Computed values

compound & space group & case & functional & remark & result & measured \\
\hline
Sc-Ru-In compound Sc$_4$Ru$_3$In & P4/mmm & neutral Ru monovacancy (V$_{Ru}$) (site 2 of 3), 32-atom cell, from the pure elements & PBEsol & - & E$_{form}$ 0.96 eV & - \\
Sb4SeTe5 & - & neutral Sb vacancy (next to 2 Se and 4 Te) in a sheet, 20-atom cell & r2SCAN+rVV10 & - & workfunction 4.36 eV & - \\
Ca$_2$Ir$_2$GeSi & P4mm & neutral Ca monovacancy (V$_{Ca}$) (14-fold site), 24-atom cell, from the pure elements & PBEsol & - & E$_{form}$ 2.22 eV & - \\
Zn3Al & P4/mmm & - & PBEsol & - & bulk modulus B 87 GPa & - \\
La3CoAl3Sn2 & P31m & neutral Co-on-La antisite, 27-atom cell & r2SCAN & doubtful & maximum host-atom displacement 0.225 Å & - \\
Ti-Co-Al compound TiCo$_5$Al$_4$ & P4/mmm & (101) surface plane, 11.2 Å film & PBEsol & - & average distance from each atom to its closest neighbor 2.408 Å; distance between the top and bottom atomic planes of the slab 10.39 Å; minimum interatomic distance 2.294 Å & - \\
Pb$_4$SSe$_2$Te(110) surface & P4/mmm & 12.3 Å film & HISS+SOC & - & valence band maximum below the vacuum level 4.73 eV & - \\
V3Ag2 & I4/mmm & - & MACE-MPA-0 (machine-learned potential) & doubtful: it relaxed to a cell whose proportions differ from the given one's by over 8% & Voigt–Reuss–Hill shear modulus 29.48 GPa; modulus of elasticity (Hill average) 81.10 GPa; elastic stiffness coefficient c$_{11}$ 159.5 GPa; elastic stiffness coefficient c$_{12}$ 87.72 GPa; elastic stiffness coefficient c$_{13}$ 100.8 GPa; elastic stiffness coefficient c$_{33}$ 106.9 GPa & - \\
K3YCl6 & R-3 & neutral Ne interstitial, 30-atom cell & HSE06 & doubtful: the cell, or its vacuum, may be too small for this result & theoretical width of the largest electronic gap close to E$_F$ 6.497 eV; theoretical HOMO-LUMO gap 6.497 eV & - \\
Ta-Mo compound Ta$_7$Mo & P4/mmm & Mo-site Re (Re$_{Mo}$), 1 in 4 & PBEsol & - & density of states within about 0.4 eV of the Fermi energy 1.148 states/eV per atom & - \\
InGa4P4As & Cm & (010) surface, 7.9 Å film & HSE06 & - & electron affinity 3.84 eV & - \\
lithium niobium oxide LiNbO$_2$ & R3m & (11-20) surface plane, 7.2 Å film & MACE-MPA-0 (machine-learned potential) & - & surface energy per unit area 1.50 J/m2 & - \\
Mg-Rh compound Mg$_2$Rh & P-62m & (10-10) surface plane, 19.4 Å film & HSE06 & - & density of states within about 0.2 eV of the Fermi energy 0.271 states/eV per atom & - \\
yttrium scandium nitride Y$_2$ScN$_3$ & Immm & (010) surface plane, 4.8 Å film & r2SCAN & - & theoretical lowest direct bandgap 0.990 eV & - \\
platinum boride PtB & I4/mmm & (100) surface plane, 7.6 Å film & r2SCAN & - & average distance from each atom to its closest neighbor 1.901 Å; distance between the top and bottom atomic planes of the slab 5.637 Å; minimum interatomic distance 1.674 Å & - \\
Nb(001) surface & Cccm & 21.6 Å film & EAM (force field) & - & surface energy per unit area 1.80 J/m2 & Nb (Im-3m): mean surface energy 2.1 J/m² (high temperature, near melting point) \\